First-principles data

r²SCAN predicts that the (111) surface of Cu3O4 (space group P-1) has a vacuum work function of 6.27 eV.
r²SCAN predicts that the (001) face of Zr3Se (space group P42/n) has a vacuum work function of 3.49 eV.
the study of adsorption in BEEF-vdW (on RPBE's structures) gives the (101) face of trisilver arsenide (space group Pmmn) (slab: large) a standard deviation of the sulfur adsorption energy over the BEEF-vdW ensemble of 0.17 eV.
r²SCAN gives Ca2Zr3Ta4C8 (space group P-3m1) a ρ of 8.51 g/cm³, a decomposition energy ΔEd (compound minus competing phases) of 49 meV/atom, a crystal binding energy relative to isolated atoms of 7.38 eV atom⁻¹ and a Fermi-level density of states of 0.25 per eV per atom.
GGA-PBEsol predicts that strontium scandate (space group Fd-3m) has a volume of 13.9 Å3/atom.
r²SCAN+rVV10 gives Sb2(SeO6)(SO4)2 (space group R-3) an E_f of -1.17 eV atom⁻¹.
r²SCAN gives the (01-12) surface of TiVO3 (space group R-3) an E_vac − E_VBM of 3.59 eV.
r²SCAN predicts that CoNi2B (space group Pnma) has a bulk modulus B of 239 GPa.
r²SCAN gives NbMoN3 (space group Cmcm) an E_f of -0.67 eV atom⁻¹.
RPBE predicts that the (210) surface of TaFeP (space group Pnma) (remark: on (210), next to Fe and Ta) has an Ea(N2(g) dissociative adsorption, RPBE) of 0.96 eV, a RPBE energy barrier for N2 dissociation from the molecularly adsorbed state of 1.45 eV, a transition-state energy ETS for dissociative adsorption of N2 with the RPBE functional of 0.96 eV and an E_ads(dissociated N2, adjacent fragments, RPBE) of 0.56 eV.
r²SCAN predicts that a neutral Vac(N) center in CaBe8N6 (space group C2/m) has a vacancy-induced change in total magnetic moment of 0.00 μ_B.
the study of a defect (r²SCAN, against HSE06's band edges) predicts that a H(i) center in Mg7Zn4RuF24 (space group Pmmm) has an E_f(defect) at EF = (EV + EC)/2 for the most favorable chemical potentials of 1.75 eV.